Simulation summary

A neutral Mo vacancy (site 4 of 5) in Mo12PtSi3 (Pmmm) (32-atom cell) was studied in SOGGA11, where its density of states within about 0.4 eV of the Fermi level equals 0.649 states/eV per atom.

Within r²SCAN+D3(BJ), a nanosheet of VSn$_{2}$PtS$_{8}$ (vanadium tin platinum sulfide) (Cm) (1L nanosheet) (remark: doubtful) is found to have an electron affinity of 5.58 eV.

A neutral Cu vacancy in BaCu (R-3m) (28-atom cell, Ba-rich) was studied in optPBE-vdW (remark: doubtful: it includes the strain energy of another functional's geometry), where its defect formation energy equals 0.34 eV.

Within LDA+U+SOC, NiGeO$_{3}$(0001) (R$\bar{3}$) (4.5 Å thick film) is found to have an electron affinity of 3.47 eV.

GaIn$_{5}$NP$_{4}$As (R3) was studied in r²SCAN+D3(BJ)-ATM, where its energy of formation equals -0.31 eV per atom.

Neutral Mn on the Tl site (Mn_Tl) in MnCdTl2F6 (Fm-3m) (30 atoms per supercell, pure elements as reference) was studied in PBEsol, where its defect formation energy equals 2.56 eV.

A substitutional F impurity at the O site (next to 1 Ir and 5 Li) in Li$_{4}$IrO$_{5}$ (lithium iridium oxide) (I4/m) (6.67% F substitution) was studied in r2SCAN (remark: doubtful: the average over energy may be far from the value at the Fermi level itself, and can even change the other way), where its density of states within about 0.4 eV of the Fermi level equals 0.478 states/eV per atom.

Within EAM (force field), the Au-Ag-Cu compound Au$_{5}$Ag$_{2}$Cu (I4/mmm) is found to have a lowest optical phonon at the zone centre (negative if imaginary) of 59.30 cm⁻¹.

A neutral Ge vacancy in SrAu$_{3}$Ge (strontium gold germanide) (C2/m) (30-atom cell, chemical potentials of the pure elements) was studied in PBEsol, where its defect formation energy equals 1.55 eV.

Within r2SCAN, Hf$_{2}$AsP(11$\bar{2}$0) (P6$_{3}$/mmc) (9.2 Å thick film) (remark: doubtful: it includes the strain energy of another functional's geometry) is found to have a surface energy of 1.83 J/m².

Within LDA, a substitutional Bi impurity at the Ag site in wurtzite-stannite SnHgAg$_{2}$Se$_{4}$ (site fraction 1/8) (remark: doubtful: it includes the strain energy of another functional's geometry) is found to have a substitution energy of 0.92 eV.

hexagonal sodium phosphide(10$\bar{1}$0) (12.8 Å thick film) was studied in PET-OMat-S (machine-learned potential), where its surface energy equals 0.71 J/m².

The (010) face of Au-Cu compound Au$_{2}$Cu$_{13}$ (P$\bar{1}$) (10.8 Å thick film) was studied in r2SCAN, where its mean distance to the nearest neighbour equals 2.482 Å, its distance between the film's outermost nuclei equals 10.32 Å and its shortest distance between two atoms equals 2.405 Å.

Within r2SCAN, MgZn$_{2}$CoF$_{8}$ (magnesium zinc cobalt fluoride) (P$\bar{1}$) is found to have an energy of formation of -2.83 eV per atom.

The (110) face of Ta-Co-In compound TaCo$_{2}$In (Fm$\bar{3}$m) (4.3 Å thick film) was studied in PBEsol, where its density of states within about 0.2 eV of the Fermi level equals 1.160 states/eV per atom, its largest spin moment on one atom equals 0.000 μB and its spin polarisation near the Fermi level equals 2.41 %.

A substitutional Sb impurity at the Se site (site 7 of 7) in a sheet of Sn$_{4}$SSe$_{7}$ (site fraction 1/21) was studied in HSE06, where its work function equals 5.73 eV.